Computed values

- α-molybdenum diboride(11-20) slab (space group P6/mmm), 7.5 Å thin film: DFT (LDA) (remark: doubtful: it includes the strain energy of another functional's geometry) surface energy 2.9 J/m2
- In5NP2As2 (space group Cm), (010) surface, 4.1 Å film: DFT-PBEsol surface energy 0.5 J/m2
- Ga2In3P5(100) slab (space group Imm2), 8.0 Å thin film: WC (remark: doubtful: it includes the strain energy of another functional's geometry) surface energy 0.7 J/m2
- CuFe2Zr3(101) slab (space group P4/mmm), 8.9 Å thin film: DFT (r2SCAN) surface energy 2.3 J/m2